DFT results

## cassiterite (tin dioxide), N substituting for O neighboring Zn substituting for Sn (NO–ZnSn), charge 0, spin 1/2, about C1 symmetry, nucleus: Sn with 5 O at 2.03 to 2.08 Å and 1 N at 2.17 Å, 2.17 Å from the atom with the most spin
HSE06 hybrid DFT results
remark: the isotropic part lacks core polarization
¹¹⁹Sn isotropic hyperfine parameter: 260 MHz
A$_{dip}$(¹¹⁹Sn) (A∥ = A$_{iso}$ + 2A_dip): 7.28 MHz